Simulation summary

With ωB97X-D3(BJ), we obtain for gaseous YH(OEt)2 (name: diethoxohydridoyttrium) a center–ligand internuclear distance R(Y–H) of 2.042 Å, a center–ligand internuclear distance R(Y–O) of 2.018 Å, a hydrogen–yttrium–oxygen angle of 120 degrees and an O–Y–O angle of 121 degrees.